DFT results

Sr4AsBiO in I4mm was studied in HSE06, where its calculated band gap equals 1.70 eV.